compound & system & method & result \\
\hline
protolysis of Hf(N(CH$_{3}$)$_{2}$)4 by CH$_{3}$OH in the gas phase, giving Hf(N(CH$_{3}$)$_{2}$)3(CH$_{3}$O) and HN(CH$_{3}$)$_{2}$ & - & ωB97X-D3(BJ) & Hf-O distance (new bond in the first product) 1.95 Å; Hf-O Mayer bond order (new bond in the first product) 1.00; Hirshfeld charge on the Hf in the first product 0.73 e; H-N distance (new bond in the second product) 1.01 Å; H-N Mayer bond order (new bond in the second product) 0.98 \\
exit-channel complex of the protolysis HfH$_{2}$(CH$_{3}$O)$_{2}$(g) + H$_{2}$(g) → HfH$_{3}$(CH$_{3}$O)(g) + CH$_{3}$OH(g) & singlet & ωB97X-D3(BJ) & Hf-O distance (bond that the reaction breaks) 2.30 Å; Hf-O Mayer bond order (bond that the reaction breaks) 0.29; H-H distance (bond that the reaction breaks) 2.45 Å; H-H Mayer bond order (bond that the reaction breaks) 0.00; Hf-H distance (bond that the reaction forms) 1.89 Å; Hf-H Mayer bond order (bond that the reaction forms) 0.93 \\
first transition state encountered when aqueous F⁻ breaks the Hf-O bond of Hf(OH)$_{3}$-OHf(OH)$_{3}$ (a cluster representing HfO$_{2}$) & 4 further explicit waters, etchant at 1 mol/L, a path on which the metal first binds the new group; at this point: Hf-F forms & B3LYP-D4/C-PCM & Hf-O distance (bond to the leaving group) 2.155 Å; magnitude of the imaginary frequency 105 cm-1; Hf-F distance (forming bond) 2.806 Å; angle between the forming bond and the bond to the leaving group 75 degrees \\
gas-phase formation of Hf(CH$_{3}$CH$_{2}$O)(CH$_{3}$O)$_{3}$ and CH$_{3}$OH from Hf(CH$_{3}$O)$_{4}$ and CH$_{3}$CH$_{2}$OH by protonolysis & - & ωB97X-D3(BJ) & Hf-O distance (reacting bond in the first reactant) 1.93 Å; Hf-O Mayer bond order (reacting bond in the first reactant) 0.98; Hirshfeld charge on the Hf in the first reactant 0.88 e; H-O distance (reacting bond in the second reactant) 0.96 Å; H-O Mayer bond order (reacting bond in the second reactant) 0.98 \\